DFT results

Calculations on 119Sn Mössbauer spectroscopy of Sn4Sr2Y3 (P2_1/c) with DFT (r2SCAN) yield an average isomer shift relative to CaSnO3 or SnO2 of 1.86 mm/s.
Calculations on CaMnO8S2 (C2/m) with r²SCAN+U yield an effective electron mass at 15° to the [10−1] direction of 6.6 m0, an effective electron mass at 22° to the [101] direction of 7.0 m0 and a m_e*[010] of 7.7 m0.